Cr4TaTi (F-43m), Nb dopant on a Ti site, substitution level 1/4 by hybrid DFT (HSE06) => average DOS within approximately ±0.4 eV of the Fermi level 0.442 states/eV per atom
CrMoW (P3m1), neutral W vacancy (14-fold site), supercell size: 36 atoms by DFT-LDA => average DOS within approximately ±0.4 eV of the Fermi level 0.750 states/eV per atom
Nb2TaHfC4 (R3m) by hybrid DFT (HSE06) (remark: doubtful: it includes the strain energy of another functional's geometry) => ΔH_f -0.8 eV atom⁻¹
MoTaB (Cmcm), (001) surface, 7.9 Å thick film by BEEF-vdW => calculated E_g 0.0 eV
orthorhombic lanthanum orthotantalate, Cu dopant on a Ta site, substitution level 1/4 by DFT (r2SCAN) => substitution energy E_sub 12.3 eV
CdZn2Te3 (Cmc21) by DFT (PBEsol) => speed of sound (shear waves, polycrystal) 1.841 km/s, Debye temperature from elastic constants 197.9 K
Cs2GeBr6 (Fm-3m) by PET-OMAD-S+D3(BJ) (machine-learned potential) (remark: without LO-TO splitting) => highest optical phonon frequency at Γ 220 1/cm
Al3Ni2Pd (P4/mmm), (110) surface, 4.1 Å thick film by DFT (PBEsol) => workfunction 4.9 eV